DFT (PBE) predicts that GeSiO3 in Pm-3m has a formation energy from the elements of -1.7 eV per atom.

PBE+U predicts that Li3Cr2NiO6 in C2/m has a formation energy from the elements of -2.1 eV per atom.

PET-OMat-S (machine-learned potential) predicts that GaAl2N3 in Cm has a formation energy from the elements of -1.1 eV per atom.

PET-OMat-S (machine-learned potential) predicts that HfZrNbN3 in P-3m1 has a formation energy from the elements of -1.5 eV per atom.

vdW-DF-cx gives Hf3W3Al2C4 in P3m1 a formation energy from the elements of -0.5 eV per atom.

DFT (PBEsol) predicts that ScGaAs2 in P3m1 has a formation energy from the elements of -0.5 eV per atom.

DFT (PBE) gives Fe2Rh3Ge3 in Pbam a formation energy from the elements of -0.2 eV per atom.

DFT-LDA predicts that In4Sb2AsP in P-42m (remark: doubtful: it includes the strain energy of another functional's geometry) has a formation energy from the elements of -0.1 eV per atom.

DFT (PBEsol) predicts that Al4N2PAs in Pm has a formation energy from the elements of -0.6 eV per atom.

DFT (PBEsol) gives In5Al2PAs6 in Imm2 a formation energy from the elements of -0.3 eV per atom.

rSCAN gives Sn4S5Se2Te in Cm (remark: doubtful: it includes the strain energy of another functional's geometry) a formation energy from the elements of -0.4 eV per atom.

r2SCAN meta-GGA predicts that SnTi3CGe3 in Cm has a formation energy from the elements of -0.1 eV per atom.

r2SCAN+D3(BJ) gives MgZnTe2 in R3m (remark: doubtful: it includes the strain energy of another functional's geometry) a formation energy from the elements of -0.8 eV per atom.

DFT (PBE) gives TaTiMo2 in Cmm2 (remark: doubtful: it includes the strain energy of another functional's geometry) a formation energy from the elements of 0.0 eV per atom.

MACE-MPA-0 (machine-learned potential) gives AuAlTe2 in P-3m1 a formation energy from the elements of -0.1 eV per atom.

SevenNet-0 (machine-learned potential) predicts that Cd4S2SeTe in Pmmm has a formation energy from the elements of -0.4 eV per atom.